Relaxed structures from a DFT study of the aqueous equilibrium [V(H2O)6]³⁺ + C2H3O2⁻ ⇌ [V(C2H4O2)(OH)(H2O)4]²⁺ + H2O; ligand, in any protonation state: acetate

They can include metastable forms and fragments. Learned potentials proposed many of the starting structures.

A dissolved species (2 C, 13 H, 7 O and 1 V atoms, charge +2, triplet), relaxed in B3LYP-D4 in a continuum of water:
23
pbc="F F F"
V -0.197 -0.449 0.011
O 1.136 0.903 -0.853
C 1.008 1.72 0.116
C 1.705 3.033 0.16
O 0.212 1.327 1.029
H 1.073 3.768 -0.367
H 2.67 2.971 -0.36
H 1.834 3.366 1.199
O 0.735 -1.2 1.718
O -1.275 0.087 -1.689
O 1.249 -1.663 -0.935
O -1.989 0.004 1.014
O -1.18 -2.291 -0.151
H 0.863 -2.16 1.794
H 0.403 -0.893 2.579
H -0.801 0.084 -2.538
H -2.13 -0.348 -1.848
H 1.811 -1.211 -1.587
H 0.918 -2.472 -1.36
H -2.068 0.932 1.295
H -2.83 -0.228 0.587
H -1.019 -2.963 0.534
H -2.131 -2.316 -0.35

A dissolved species (2 C, 13 H, 7 O and 1 V atoms, charge +2, triplet), relaxed in B3LYP-D4 in a continuum of water:
23
pbc="F F F"
V 0.862 0.098 0.267
O -1.004 0.298 -0.527
C -2.031 -0.415 -0.432
C -3.31 -0.01 -1.079
O -2.042 -1.518 0.252
H -3.919 0.509 -0.319
H -3.117 0.681 -1.909
H -3.868 -0.894 -1.416
O 1.645 -0.88 -1.391
O 1.285 1.812 -0.841
O 2.784 0.155 1.017
O 0.357 -1.493 1.084
O 0.267 1.297 1.839
H 2.2 2.049 -1.065
H 2.939 -0.114 1.939
H -0.666 1.572 1.859
H 1.132 -0.819 -2.216
H 0.946 -2.263 1.019
H 0.797 2.64 -0.701
H 1.861 -1.822 -1.278
H 0.493 1.021 2.744
H -1.114 -1.673 0.667
H 3.503 -0.231 0.488

A dissolved species (2 C, 15 H, 8 O and 1 V atoms, charge +2, triplet), relaxed in B3LYP-D4 in a continuum of water:
26
pbc="F F F"
V 0.519 -0.051 0.534
O -0.815 -0.741 -2.546
C -1.427 0.059 -1.812
C -2.758 0.634 -2.21
O -0.968 0.456 -0.666
H -3.515 0.326 -1.471
H -2.705 1.733 -2.185
H -3.053 0.292 -3.21
O 1.239 1.872 0.077
O 2.636 -0.235 0.89
O 1.332 -0.928 -1.17
O -0.553 -1.869 0.696
O 0.872 -0.658 2.573
O -0.763 1.098 1.806
H 0.569 2.472 -0.291
H 2.006 1.926 -0.518
H 3.008 0.324 1.593
H 3.191 -0.087 0.105
H 1.705 -1.817 -1.049
H 0.574 -1.004 -1.839
H -0.792 -2.297 -0.144
H -0.177 -2.57 1.254
H 1.486 -1.402 2.7
H 0.079 -0.87 3.094
H -0.348 1.645 2.494
H -1.342 1.689 1.295

A dissolved species (2 C, 11 H, 6 O and 1 V atoms, charge +2, triplet), relaxed in B3LYP-D4 in a continuum of water:
20
pbc="F F F"
V 0.074 -0.709 0.063
O 0.2 1.003 -1.022
C -0.153 1.702 -0.009
C -0.331 3.174 -0.072
O -0.369 1.018 1.049
H -0.202 3.62 0.923
H 0.365 3.612 -0.8
H -1.361 3.372 -0.416
O 0.265 -1.936 -1.496
O 0.129 -1.825 1.717
O 2.12 -0.571 0.243
O -1.959 -1.007 -0.037
H 1.019 -1.897 -2.111
H 0.941 -2.085 2.186
H 2.606 -0.034 -0.407
H -2.353 -1.484 -0.789
H 2.641 -1.379 0.39
H -0.458 -2.426 -1.925
H -0.617 -1.878 2.34
H -2.556 -0.268 0.171

A dissolved species (2 C, 13 H, 7 O and 1 V atoms, charge +2, triplet), relaxed in B3LYP-D4 in a continuum of water:
23
pbc="F F F"
V 0.633 -0.31 -0.49
O -0.789 -0.002 0.776
C -1.749 0.878 0.852
C -2.529 0.869 2.135
O -2.012 1.663 -0.076
H -1.838 1.03 2.978
H -2.984 -0.124 2.272
H -3.306 1.642 2.131
O -0.206 1.011 -1.781
O 2.176 -0.728 -1.779
O 1.787 1.189 0.25
O 1.476 -1.723 0.756
O -0.448 -1.8 -1.374
H 0.352 1.734 -2.115
H -0.982 1.423 -1.273
H 2.4 -0.115 -2.5
H 2.328 -1.631 -2.106
H 1.379 2.027 0.531
H 2.516 0.997 0.863
H 2.432 -1.687 0.931
H 1.039 -1.907 1.605
H -1.414 -1.709 -1.441
H -0.26 -2.726 -1.147

A dissolved species with 12 outer waters (2 C, 37 H, 19 O and 1 V atoms, charge +2, triplet), relaxed in B3LYP-D4 in a continuum of water:
59
pbc="F F F"
V -0.639 0.159 0.54
O -2.355 0.855 -0.391
C -3.482 0.299 -0.491
C -4.579 0.963 -1.255
O -3.722 -0.854 0.031
H -5.544 0.479 -1.068
H -4.618 2.031 -0.998
H -4.336 0.889 -2.328
O -0.002 -0.543 -1.222
O 0.263 1.985 0.135
O 1.134 -0.379 1.403
O -1.56 -1.425 1.029
O -1.302 1.008 2.322
H 1.077 1.987 -0.435
H 1.159 -1.158 2.016
H -0.933 1.908 2.49
H -0.505 -0.458 -2.083
H -1.107 -2.287 0.887
H 0.411 2.576 0.913
H 0.583 -1.351 -1.264
H -1.023 0.465 3.109
H -2.82 -1.234 0.505
H 1.932 -0.419 0.812
O 1.569 1.681 4.397
H 0.971 0.899 4.433
H 2.424 1.33 4.103
O 0.301 3.194 2.541
H 0.159 4.106 2.834
H 0.85 2.744 3.238
O -1.808 3.077 -2.096
H -1.999 2.346 -1.471
H -1.575 3.83 -1.531
O 2.25 1.847 -1.671
H 1.629 1.941 -2.438
H 2.865 2.593 -1.735
O 0.053 -3.678 0.773
H -0.186 -4.599 0.593
H 0.683 -3.404 0.062
O 0.28 2.124 -3.55
H 0.433 2.677 -4.332
H -0.447 2.571 -3.039
O 1.675 -2.593 -1.136
H 1.926 -3.03 -1.987
H 2.412 -1.993 -0.89
O 0.954 -2.505 3.039
H 0.634 -3.102 2.317
H 1.766 -2.903 3.387
O -1.189 -0.19 -3.552
H -0.924 -0.857 -4.203
H -0.657 0.613 -3.766
O -0.287 -0.421 4.357
H -0.794 -0.663 5.147
H 0.081 -1.259 3.993
O 3.17 -0.407 -0.358
H 4.08 -0.263 -0.059
H 2.933 0.375 -0.912
O 2.247 -3.845 -3.501
H 2.968 -4.492 -3.441
H 2.523 -3.238 -4.206

A dissolved species with 12 outer waters (2 C, 37 H, 19 O and 1 V atoms, charge +2, triplet), relaxed in B3LYP-D4 in a continuum of water:
59
pbc="F F F"
V 0.028 0.719 -0.829
O 0.742 2.437 -1.844
C 0.955 3.054 -0.753
C 1.584 4.405 -0.709
O 0.631 2.417 0.298
H 1.324 4.981 -1.607
H 2.678 4.265 -0.692
H 1.288 4.942 0.202
O 1.307 -0.078 0.613
O -1.41 0.953 -2.333
O 1.425 -0.067 -2.196
O -1.618 1.117 0.361
O -0.727 -1.272 -0.797
H 1.662 -1.002 0.504
H 0.942 -0.031 1.541
H -1.034 0.825 -3.244
H -2.197 0.367 -2.251
H 2.341 0.347 -2.176
H 1.535 -1.047 -2.199
H -1.491 1.536 1.247
H -2.301 0.411 0.507
H -0.822 -1.627 0.141
H -1.634 -1.33 -1.184
O 1.219 -2.777 -2.032
H 1.09 -3.429 -2.738
H 0.33 -2.519 -1.706
O -1.113 -2.143 1.677
H -0.68 -1.474 2.254
H -0.582 -2.968 1.799
O 3.785 1.103 -2.081
H 3.88 1.233 -1.103
H 4.523 0.53 -2.338
O -4.124 0.765 3.281
H -4.894 1.349 3.196
H -4.269 0.279 4.109
O -3.278 -0.95 -1.699
H -3.641 -0.908 -0.787
H -3.833 -1.566 -2.2
O 0.672 -4.2 1.94
H 0.497 -5.02 1.453
H 1.344 -3.718 1.402
O 3.691 1.407 0.621
H 4.341 0.88 1.109
H 2.846 0.91 0.702
O -1.636 1.909 2.954
H -2.545 1.595 3.177
H -1.549 2.799 3.325
O 0.181 -0.088 3.022
H 0.702 -0.168 3.835
H -0.429 0.682 3.144
O -3.461 -0.77 1.032
H -2.797 -1.412 1.362
H -3.805 -0.305 1.827
O 0.06 0.58 -4.553
H -0.139 -0.205 -5.086
H 0.718 0.279 -3.888
O 2.316 -2.574 0.42
H 3.283 -2.618 0.483
H 2.091 -2.808 -0.512

A dissolved species with 12 outer waters (2 C, 37 H, 19 O and 1 V atoms, charge +2, triplet), relaxed in B3LYP-D4 in a continuum of water:
59
pbc="F F F"
V -0.689 -0.624 -0.017
O -2.138 -0.617 1.338
C -3.159 0.147 1.526
C -3.885 -0.028 2.831
O -3.543 0.989 0.681
H -3.178 0.118 3.662
H -4.258 -1.062 2.898
H -4.721 0.676 2.919
O -1.803 0.633 -1.223
O 0.765 -0.691 -1.386
O 0.2 0.926 0.855
O 0.332 -1.927 1.252
O -1.538 -2.24 -0.905
H -1.371 1.465 -1.561
H -2.562 0.915 -0.627
H 1.091 0.113 -1.884
H 1.409 -1.443 -1.506
H -0.122 1.869 0.793
H 1.205 0.93 0.954
H 1.352 -1.916 1.176
H 0.131 -1.751 2.187
H -2.15 -2.037 -1.666
H -0.957 -3.006 -1.17
O 2.893 -1.87 0.971
H 3 -0.887 0.937
H 2.937 -2.182 0.043
O -3.186 3.646 1.401
H -3.717 4.241 0.85
H -3.471 2.739 1.152
O 3.817 2.089 -1.149
H 3.916 3.05 -1.072
H 3.044 1.957 -1.75
O 2.803 0.861 1.052
H 3.22 1.352 0.298
H 3.166 1.251 1.884
O 0.038 -4.764 1.196
H 0.836 -5.13 1.608
H 0.114 -3.793 1.315
O -3.104 -1.257 -2.834
H -2.777 -1.383 -3.738
H -2.725 -0.403 -2.539
O 1.595 1.488 -2.643
H 1.69 1.404 -3.604
H 0.829 2.101 -2.494
O 2.371 -2.792 -1.621
H 2.884 -2.894 -2.436
H 1.646 -3.466 -1.656
O -0.595 2.904 -1.972
H -1.057 3.543 -2.536
H -0.559 3.296 -1.062
O -0.605 3.464 0.655
H -1.543 3.609 0.958
H -0.058 4.117 1.117
O 0.113 -4.293 -1.448
H 0.116 -4.667 -0.527
H -0.177 -5.006 -2.037
O 3.72 1.867 3.438
H 4.603 1.537 3.668
H 3.813 2.833 3.45
